| crystal | symmetry | system | functional | remark | result |
|---|---|---|---|---|---|
| monoclinic HfO2 | #14 | Lu substituting for Hf complexed with Li at an interstitial site, charge +1, spin 1/2, about C1 symmetry, nucleus: O with 3 Hf at 2.04 to 2.17 Å, 2.72 Å from the atom with the most spin | r²SCAN on HSE06 geometries | in a test radical the isotropic part was over 25% off the all-electron value | isotropic ¹⁷O hyperfine coupling a -14.8 MHz; axial ¹⁷O hyperfine coupling b (A∥ = a + 2b) -14.4 MHz |
| rock-salt MgO | - | Rh substituting for Mg, charge +2, spin 1/2, about D4h symmetry, nucleus: O with 6 Mg at 2.09 to 2.13 Å, 3.62 Å from the atom with the most spin, mean of 8 alike | DD-PBE0 on HSE06 geometries | - | isotropic ¹⁷O hyperfine coupling a -0.47 MHz; axial ¹⁷O hyperfine coupling b (A∥ = a + 2b) -0.46 MHz; quadrupole coupling eQVzz/h of ¹⁷O -0.10 MHz; net spin on the atom (in its Voronoi cell) 0.002 electrons |
| alpha-Al2O3 | #167 | Ge substituting for Al complexed with Ge substituting for Al, charge -1, spin 1/2, about C1 symmetry, nucleus: O with 3 Al at 1.83 to 1.94 Å and 1 Ge at 2.05 Å, 2.05 Å from the atom with the most spin | PBEsol on HSE06 geometries | this charge is never the stable one | isotropic ¹⁷O hyperfine coupling a -116 MHz; axial ¹⁷O hyperfine coupling b (A∥ = a + 2b) -19.1 MHz; quadrupole coupling eQVzz/h of ¹⁷O 2.24 MHz; net spin on the atom (in its Voronoi cell) 0.123 electrons |
| A-type La2O3 | - | Ti substituting for La, charge 0, spin 1/2, about Cs symmetry, nucleus: O with 1 Ti at 2.03 Å and 3 La at 2.45 to 2.51 Å, 2.03 Å from the atom with the most spin | HSE | - | isotropic ¹⁷O hyperfine coupling a 1.61 MHz; axial ¹⁷O hyperfine coupling b (A∥ = a + 2b) -4.93 MHz; quadrupole coupling eQVzz/h of ¹⁷O -0.88 MHz; field-gradient asymmetry η 0.84; net spin on the atom (in its Voronoi cell) 0.034 electrons; net p spin on the atom (in its PAW sphere) 0.011 electrons |
| monoclinic ZrO2 | P21/c | Ni on Zr's site, charge +2, spin 1, about C1 symmetry, nucleus: O with 1 Ni at 1.92 Å and 2 Zr at 2.38 to 2.55 Å, with the most spin | r²SCAN on HSE06 geometries | a lower, rearranged state exists; in a test radical the isotropic part was over 25% off the all-electron value | isotropic ¹⁷O hyperfine coupling a -56.4 MHz; axial ¹⁷O hyperfine coupling b (A∥ = a + 2b) -58.9 MHz |
| HfZrO4 | #7 | C substituting for O complexed with W substituting for Hf, polar orthorhombic phase, Hf and Zr in alternate (001) planes, charge +1, spin 1/2, on the O site with 2 Hf and 1 Zr at a mean 2.11 Å, about C1 symmetry, nucleus: O with 1 Hf at 2.14 Å, 2 Zr at 2.17 to 2.30 Å, 1 W at 2.18 Å and 1 O at 2.44 Å, 2.59 Å from the atom with the most spin | HSE | this charge is never the stable one | isotropic ¹⁷O hyperfine coupling a -31.8 MHz; axial ¹⁷O hyperfine coupling b (A∥ = a + 2b) -11.1 MHz; quadrupole coupling eQVzz/h of ¹⁷O -3.52 MHz; field-gradient asymmetry η 0.27; net spin on the atom (in its Voronoi cell) 0.071 electrons; net s spin on the atom (in its PAW sphere) 0.004 electrons |
| rutile GeO2 | P42/mnm | As on Ge's site next to a vacancy of O, charge 0, spin 1/2, about Cs symmetry, nucleus: O with 2 Ge at 1.83 to 1.92 Å and 1 As at 1.97 Å, 1.92 Å from the atom with the most spin | DD-PBE0 on HSE06 geometries | this charge is never the stable one | isotropic ¹⁷O hyperfine coupling a -26.1 MHz; axial ¹⁷O hyperfine coupling b (A∥ = a + 2b) -15.1 MHz; quadrupole coupling eQVzz/h of ¹⁷O 7.34 MHz; net spin on the atom (in its Voronoi cell) 0.086 electrons |
| cubic Y2O3 | Ia-3 | Al on Y's site next to interstitial O, charge +1, spin 1/2, on the Y site with 6 O at a mean 2.28 Å, about C1 symmetry, nucleus: O with 1 O at 1.44 Å, 1 Al at 1.92 Å and 2 Y at 2.51 to 2.67 Å, part of the defect, 2.52 Å from the atom with the most spin | DD-PBE0 on HSE06 geometries | this charge is never the stable one | isotropic ¹⁷O hyperfine coupling a -24.2 MHz; axial ¹⁷O hyperfine coupling b (A∥ = a + 2b) -20.7 MHz; quadrupole coupling eQVzz/h of ¹⁷O -17.7 MHz; net spin on the atom (in its Voronoi cell) 0.108 electrons |
| HfSiO4 | I41/amd | P on Si's site next to Si on Hf's site, charge 0, spin 1/2, about C1 symmetry, nucleus: O with 1 Si at 1.59 Å and 1 Hf at 2.07 Å, 2.33 Å from the atom with the most spin | HSE | - | isotropic ¹⁷O hyperfine coupling a -21.2 MHz; axial ¹⁷O hyperfine coupling b (A∥ = a + 2b) -4.74 MHz; quadrupole coupling eQVzz/h of ¹⁷O -2.85 MHz; field-gradient asymmetry η 0.75; net spin on the atom (in its Voronoi cell) 0.033 electrons; net s spin on the atom (in its PAW sphere) 0.002 electrons |
| rutile SnO2 | - | Ga substituting for Sn complexed with Zn substituting for Sn, charge -2, spin 1/2, about Cs symmetry, nucleus: O with 1 Ga at 2.09 Å, 1 Sn at 2.14 Å and 1 Zn at 2.29 Å, with the most spin | DD-PBE0 on HSE06 geometries | - | isotropic ¹⁷O hyperfine coupling a -50.8 MHz; axial ¹⁷O hyperfine coupling b (A∥ = a + 2b) -135 MHz; quadrupole coupling eQVzz/h of ¹⁷O -14.3 MHz; net spin on the atom (in its Voronoi cell) 0.936 electrons |
| beta-Ga2O3 | - | N substituting for O complexed with Zn substituting for Ga, charge +2, spin 1, on the Ga site with 4 O at a mean 1.84 Å and the O site with 3 Ga at a mean 1.91 Å, about C1 symmetry, nucleus: O with 1 N at 1.27 Å and 1 Ga at 2.05 Å, 1.27 Å from the atom with the most spin | DD-PBE0 on HSE06 geometries | the ground state is unsure | isotropic ¹⁷O hyperfine coupling a -22.0 MHz; axial ¹⁷O hyperfine coupling b (A∥ = a + 2b) 19.4 MHz; quadrupole coupling eQVzz/h of ¹⁷O -8.53 MHz; net spin on the atom (in its Voronoi cell) 0.427 electrons |
| cubic GaAs | - | B substituting for Ga complexed with O substituting for As, charge 0, spin 1/2, about C3v symmetry, nucleus: O with 3 Ga at 1.99 Å, part of the defect, 3.58 Å from the atom with the most spin | r²SCAN on HSE06 geometries | this charge is never the stable one; in a test radical the isotropic part was over 25% off the all-electron value | isotropic ¹⁷O hyperfine coupling a -42.2 MHz; axial ¹⁷O hyperfine coupling b (A∥ = a + 2b) -1.44 MHz |
| tetragonal SrTiO3 | #140 | Tc substituting for Ti, charge 0, spin 3/2, about C1 symmetry, nucleus: O with 1 Ti at 1.90 Å, 1 Tc at 2.00 Å and 2 Sr at 2.67 to 2.72 Å, 2.0 Å from the atom with the most spin | HSE | some of the distortion may be the host's own | isotropic ¹⁷O hyperfine coupling a 0.79 MHz; axial ¹⁷O hyperfine coupling b (A∥ = a + 2b) 1.85 MHz; quadrupole coupling eQVzz/h of ¹⁷O -2.62 MHz; field-gradient asymmetry η 0.05; net spin on the atom (in its Voronoi cell) 0.079 electrons; net p spin on the atom (in its PAW sphere) 0.035 electrons |
| alpha-quartz SiO2 | P3221 | Ge on Si's site next to Mg on Si's site, charge -1, spin 1/2, about C1 symmetry, nucleus: O with 1 Ge at 1.74 Å and 1 Mg at 1.97 Å, with the most spin | r²SCAN on HSE06 geometries | HSE06, which gave the structure, may spread the hole too far; in a test radical the isotropic part was over 25% off the all-electron value | isotropic ¹⁷O hyperfine coupling a -61.0 MHz; axial ¹⁷O hyperfine coupling b (A∥ = a + 2b) -76.1 MHz |
| zircon-type ZrSiO4 | - | O vacancy defect, charge +1, spin 1/2, about Cs symmetry, nucleus: O with 1 Si at 1.66 Å and 2 Zr at 2.16 to 2.27 Å, 3.92 Å from the atom with the most spin | HSE | this charge is never the stable one | isotropic ¹⁷O hyperfine coupling a -5.94 MHz; axial ¹⁷O hyperfine coupling b (A∥ = a + 2b) -1.42 MHz; net spin on the atom (in its Voronoi cell) 0.029 electrons; net s spin on the atom (in its PAW sphere) 0.001 electrons; net p spin on the atom (in its PAW sphere) 0.004 electrons |
| rutile TiO2 | - | Tc substituting for Ti, charge +2, spin 1/2, about C2 symmetry, nucleus: O with 3 Ti at 1.90 to 2.04 Å, 3.57 Å from the atom with the most spin, mean of 2 alike | HSE | - | isotropic ¹⁷O hyperfine coupling a -0.06 MHz; axial ¹⁷O hyperfine coupling b (A∥ = a + 2b) -0.58 MHz; net spin on the atom (in its Voronoi cell) 0.002 electrons; net p spin on the atom (in its PAW sphere) 0.002 electrons |